Computed values

Task: estimate the the learned potential PET-OMATPES, at its own relaxed structure and not DFT's result for the Zr-Ti-Fe-Al compound Zr7Ti2Fe2Al8 in Amm2, no. 38.
Answer: equilibrium volume predicted by a machine-learned interatomic potential 17.90 Å³ per atom, MLFF-predicted E_form after MLFF relaxation -0.440 eV atom⁻¹ and energy relative to competing phases from a machine-learning potential at its own optimized geometries 45 meV per atom

Q: What does the learned potential PET-OMATPES, at its own relaxed structure and not DFT's give for lanthanum nickel gallium iodide (La8Ni4Ga4I3) in P-6m2, no. 187?
A: The equilibrium volume predicted by a machine-learned interatomic potential is 29.52 Å³ per atom, the MLFF-predicted E_form after MLFF relaxation is -0.834 eV atom⁻¹ and the energy relative to competing phases from a machine-learning potential at its own optimized geometries is 23 meV per atom.

Task: estimate the the learned potential PET-MAD, at its own relaxed structure and not DFT's result for Bi2AuS3Cl in Cm, no. 8.
Answer: equilibrium volume predicted by a machine-learned interatomic potential 30.28 Å³ per atom, MLFF-predicted E_form after MLFF relaxation -0.436 eV atom⁻¹ and energy relative to competing phases from a machine-learning potential at its own optimized geometries 77 meV per atom

Task: estimate the the learned potential PET-MAD, at its own relaxed structure and not DFT's result for Zn3Si2S7 in P1, no. 1.
Answer: equilibrium volume predicted by a machine-learned interatomic potential 20.38 Å³ per atom, MLFF-predicted E_form after MLFF relaxation -0.828 eV atom⁻¹ and energy relative to competing phases from a machine-learning potential at its own optimized geometries 49 meV per atom

Task: estimate the the learned potential PET-OMATPES, at its own relaxed structure and not DFT's result for Ba2Mn2CuAlP4 in P-4m2.
Answer: equilibrium volume predicted by a machine-learned interatomic potential 20.81 Å³ per atom, MLFF-predicted E_form after MLFF relaxation -0.922 eV atom⁻¹ and energy relative to competing phases from a machine-learning potential at its own optimized geometries -35 meV per atom

Task: estimate the the learned potential PET-MAD, at its own relaxed structure and not DFT's result for lutetium palladium telluride (LuPd5Te2) in I4/mmm, no. 139.
Answer: equilibrium volume predicted by a machine-learned interatomic potential 20.13 Å³ per atom, MLFF-predicted E_form after MLFF relaxation -0.537 eV atom⁻¹ and energy relative to competing phases from a machine-learning potential at its own optimized geometries 162 meV per atom

Task: estimate the the learned potential PET-MAD, at its own relaxed structure and not DFT's result for Ba3B2O6 in C2/c, no. 15.
Answer: equilibrium volume predicted by a machine-learned interatomic potential 16.26 Å³ per atom, MLFF-predicted E_form after MLFF relaxation -3.061 eV atom⁻¹ and energy relative to competing phases from a machine-learning potential at its own optimized geometries -98 meV per atom

Q: What does the learned potential PET-MAD, at its own relaxed structure and not DFT's give for Si3As4 in I-42m?
A: The equilibrium volume predicted by a machine-learned interatomic potential is 22.10 Å³ per atom, the MLFF-predicted E_form after MLFF relaxation is -0.032 eV atom⁻¹ and the energy relative to competing phases from a machine-learning potential at its own optimized geometries is 77 meV per atom.

Q: What does the learned potential PET-MAD, at its own relaxed structure and not DFT's give for Sc2TeBr4 in C2, no. 5?
A: The equilibrium volume predicted by a machine-learned interatomic potential is 32.73 Å³ per atom, the MLFF-predicted E_form after MLFF relaxation is -1.819 eV atom⁻¹ and the energy relative to competing phases from a machine-learning potential at its own optimized geometries is 30 meV per atom.

Q: What does the learned potential PET-OMATPES, at its own relaxed structure and not DFT's give for sodium iron arsenide (NaFeAs) in Pnma, no. 62?
A: The equilibrium volume predicted by a machine-learned interatomic potential is 18.06 Å³ per atom, the MLFF-predicted E_form after MLFF relaxation is -0.241 eV atom⁻¹ and the energy relative to competing phases from a machine-learning potential at its own optimized geometries is 114 meV per atom.

Task: estimate the the learned potential PET-MAD, at its own relaxed structure and not DFT's result for cesium zirconium arsenide (Cs3ZrAs2) in Ibam, no. 72.
Answer: equilibrium volume predicted by a machine-learned interatomic potential 41.82 Å³ per atom, MLFF-predicted E_form after MLFF relaxation -0.742 eV atom⁻¹ and energy relative to competing phases from a machine-learning potential at its own optimized geometries 51 meV per atom

Q: What does the learned potential PET-MAD, at its own relaxed structure and not DFT's give for KAs2F7 in P-1?
A: The equilibrium volume predicted by a machine-learned interatomic potential is 16.08 Å³ per atom, the MLFF-predicted E_form after MLFF relaxation is -2.435 eV atom⁻¹ and the energy relative to competing phases from a machine-learning potential at its own optimized geometries is 34 meV per atom.

Task: estimate the the learned potential PET-MAD, at its own relaxed structure and not DFT's result for titanium tantalum mercury fluoride (Ti2Ta3HgF2) in C2/m, no. 12.
Answer: equilibrium volume predicted by a machine-learned interatomic potential 17.02 Å³ per atom, MLFF-predicted E_form after MLFF relaxation -1.172 eV atom⁻¹ and energy relative to competing phases from a machine-learning potential at its own optimized geometries 89 meV per atom

Task: estimate the the learned potential PET-MAD, at its own relaxed structure and not DFT's result for Th6Pt16Si7 in Fm-3m.
Answer: equilibrium volume predicted by a machine-learned interatomic potential 17.76 Å³ per atom, MLFF-predicted E_form after MLFF relaxation -0.999 eV atom⁻¹ and energy relative to competing phases from a machine-learning potential at its own optimized geometries 207 meV per atom

Q: What does the learned potential PET-MAD, at its own relaxed structure and not DFT's give for strontium lanthanum oxide (SrLa2O4) in Cmc2_1, no. 36?
A: The equilibrium volume predicted by a machine-learned interatomic potential is 17.01 Å³ per atom, the MLFF-predicted E_form after MLFF relaxation is -3.439 eV atom⁻¹ and the energy relative to competing phases from a machine-learning potential at its own optimized geometries is 52 meV per atom.

Q: What does the learned potential PET-MAD, at its own relaxed structure and not DFT's give for Rb4CuO2I2 in Ibam, no. 72?
A: The equilibrium volume predicted by a machine-learned interatomic potential is 33.29 Å³ per atom, the MLFF-predicted E_form after MLFF relaxation is -1.350 eV atom⁻¹ and the energy relative to competing phases from a machine-learning potential at its own optimized geometries is 77 meV per atom.